DFT results

| Crystal | Space group | Case | experimental value | Functional | Remark | Result |
|---|---|---|---|---|---|---|
| tetragonal ordered In0.75Al0.25P | #121 | - | - | PBEsol | - | unit cell dimension a 5.773 angstrom; cell length c 11.53 angstrom |
| tetragonal Hf2RuSi2(100) slab | #127 | film 15.6 angstroms in thickness | - | HSE06 | doubtful: it includes the strain energy of another functional's geometry | γ_surf 2.55 J/m^2 |
| monoclinic AsSb3Se6 | #11 | - | - | rev-vdW-DF2 | doubtful: it includes the strain energy of another functional's geometry | enthalpy of formation -0.16 eV per atom |
| tetragonal ordered Ba0.25Sr0.75S(110) slab | #123 | film 15.2 angstroms in thickness | - | HSE06 | - | calculated direct gap E_g,dir 3.266 eV |
| rhombohedral O12ReSc6 | #148 | neutral O vacancy (VO) (4-fold site), pure-element reservoirs, 38-atom supercell | - | SevenNet-0 (machine-learned potential) | - | defect formation enthalpy ΔH_f 3.88 eV |
| rhombohedral AlBaSrZn | #160 | La substituting for Sr (LaSr), 1 of 7 replaced | - | r²SCAN | - | energy of substitution 0.02 eV |
| K2CdGeO4 | I-4 | (100) surface, 8.8 Å film | - | LDA | - | E_vac − E_CBM 3.90 eV |
| Ag5Hg4P8Cl5 | C2/m | neutral Ag vacancy (3-fold site), 44-atom cell | - | PBEsol | doubtful: the moment doesn't fit the electron count, so bands are partly filled on this k-mesh | calculated max. energy gap near E_F 1.175 eV; calculated gap between the highest occupied and lowest unoccupied levels 0.000 eV |
| T-yttrium niobate | - | - | YNbO4 (C2/c): band gap = 4.1 eV | vdW-DF3-opt2 | - | calculated max. energy gap near E_F 3.888 eV; calculated gap between the highest occupied and lowest unoccupied levels 3.888 eV |
| tetragonal Mn4P2Sc(100) slab | #136 | film 13.5 angstroms in thickness | - | r²SCAN | doubtful | γ_surf 2.58 J/m^2 |
| RuCuO4 | - | (010) film, about 9 Å thick ({100} on the underlying tetragonal axes), with S for the outermost O | - | r²SCAN | - | vacuum work function 6.16 eV |
| Bi2BrClO2 | - | atomically thin sheet, -2% in-plane biaxial strain | - | HSE06 | - | ionization potential (IP) 7.82 eV |